1. LiInHf2O6 (R3), +1% uniaxial strain along [0001]: MACE-MPA-0 (machine-learned potential) energy relative to the unstrained cell 0.573 meV/atom, uniaxial stress, positive in tension 1.450 GPa